Simulation summary

Crystal & Space group & System & Functional & Remark & Result \\
\hline
AgMg$_2$GaSe$_4$ & Pmn2$_1$ & under biaxial strain of +1.2% in the (010) plane & DFT (PBEsol) & - & computed min. direct gap 1.284 eV \\
HfZrGe$_2$O$_8$ & Pmmm & - & r2SCAN meta-GGA & - & volume per atom 11.2 Å3/atom \\
elpasolite Cs$_2$NaYCl$_6$ & - & - & HSE06@PBE & - & computed min. direct gap 6.737 eV \\
In7AlAs8 & Pmm2 & +3% biaxial strain in the (001) plane & HSE06 hybrid DFT & - & computed min. direct gap 0.326 eV \\
HfNbTi$_2$O$_8$ & Pmmm & under biaxial strain of -1% in the (100) plane & DFT (PBE) & - & cell parameter a 3.099 angstrom; unit cell dimension b 6.611 angstrom; cell parameter along the c axis 6.710 angstrom; calculated density 5.981 g cm⁻³; ⟨d$_{NN}$⟩ 2.006 angstrom; shortest Hf–neighbor distance in the first coordination shell 2.051 angstrom \\
TiTaGe2 & Pmm2 & +3.6% biaxial strain in the (001) plane & DFT (PBEsol) & - & cell parameter a 3.065 angstrom; unit cell dimension b 4.362 angstrom; cell parameter along the c axis 4.965 angstrom; calculated density 9.356 g cm⁻³; ⟨d$_{NN}$⟩ 2.755 angstrom; shortest Ta–neighbor distance in the first coordination shell 2.767 angstrom \\
LaFeS$_3$ & Pm-3m & - & SCAN & - & magnetic moment 0.70 μB/atom \\
Ge$_3$Si & P3m1 & uniaxial strain ∥ [0001]: -1.5%, transverse dimensions constant & DFT (PBEsol) & - & frequency of the lowest Γ-point optical mode (negative values denote imaginary frequencies) 49.12 cm-1 \\
Rb$_3$CsCl$_3$I & Pm-3m & +1% strain applied along the [110] axis & DFT-LDA & - & direction-averaged hole mass m$_h$ (harmonic mean) 1.062 m₀; strain energy 0.162 meV per atom; axial stress under uniaxial loading (tensile positive) 0.142 GPa \\
Nb3TiO8 & C222 & - & DFT (PBEsol) & - & cell parameter a 5.618 angstrom; unit cell dimension b 8.779 angstrom; cell parameter along the c axis 5.621 angstrom; calculated density 5.446 g cm⁻³; ⟨d$_{NN}$⟩ 1.981 angstrom \\
LuScO$_3$ & P3m1 & - & DFT (PBEsol) & - & volume per atom 11.8 Å3/atom \\
Zr$_2$CoCu & Pm & -1.5% strain applied along the [001] axis & DFT (PBEsol) & - & density of states N(E) averaged over approximately E$_F$ ± 0.2 eV 0.885 states/eV per atom; mean carrier speed at the Fermi energy 2.294 10⁵ m/s \\
CuAu-type GaInP$_2$ & - & - & r2SCAN meta-GGA & doubtful: it includes the strain energy of another functional's geometry & formation energy -0.42 eV/atom \\
TiRu$_3$O$_8$ & C2/m & uniaxial strain ∥ [001]: -3%, transverse dimensions constant & r2SCAN meta-GGA & - & computed bandgap energy 0.00 eV \\
Al$_4$Sb$_3$P & P-43m & - & DFT (PBE) & without LO-TO splitting & highest optical phonon frequency at Γ 351 cm-1 \\
SnSiS$_2$Se$_2$ & - & two-dimensional (2D) nanosheet, biaxially strained in plane by +6% & DFT-LDA & doubtful & EA 6.43 eV \\